* orthorhombic UBeSr2S5 (#36): r²SCAN shifted to the HSE06 gap refractive index at 589 nm for light polarized along a 2.96, index of refraction along b at a wavelength of 589 nm 2.40, index of refraction along c at a wavelength of 589 nm 2.34
* Rb2Pb3O6 (C2/m): r²SCAN shifted to the HSE06 gap RI (λ = 589 nm, ⊥ ab plane) 2.10, refractive index at 589 nm for light polarized along a 2.92, index of refraction along b at a wavelength of 589 nm 2.94
* monoclinic YTl3Sb2S6 (#12): r²SCAN+rVV10 shifted to the HSE06 gap refractive index n for 589 nm light polarised nearly normal to the b–c plane 4.27, index of refraction along b at a wavelength of 589 nm 4.25, refractive index (589 nm, 7° from c) 4.40
* rhombohedral Sb2SiTe4 (#166): r²SCAN+rVV10 shifted to the HSE06 gap n(E ⊥ c) at 589 nm 3.76, index of refraction along c at a wavelength of 589 nm 4.20
* orthorhombic PuFeY2O8 (#65): r²SCAN+U shifted to the HSE06 gap refractive index at 589 nm for light polarized along a 2.50, index of refraction along b at a wavelength of 589 nm 2.25, index of refraction along c at a wavelength of 589 nm 2.76
* TlV2S4 (Imm2): r²SCAN shifted to the HSE06 gap refractive index at 589 nm for light polarized along a 3.61, index of refraction along b at a wavelength of 589 nm 3.41, index of refraction along c at a wavelength of 589 nm 2.93
* triclinic WZn2CuO6 (#1): r²SCAN shifted to the HSE06 gap principal refractive index at 589 nm (55° from a) 2.14, n (λ = 589 nm, E at 9° to b) 2.30, principal refractive index at 589 nm (35° from a) 2.37
* monoclinic TcScLaO6 (#5): r²SCAN shifted to the HSE06 gap index of refraction along b at a wavelength of 589 nm 1.83, refractive index (589 nm, 51° from c) 2.21, principal refractive index at 589 nm (25° from a) 2.39